First-principles data

L12 NbRh₃(100) on top of tetragonal Ba₂ZrO₄(001) by r²SCAN+rVV10 -> shortest distance across 2.08 Å, interface dipole 4.67 eV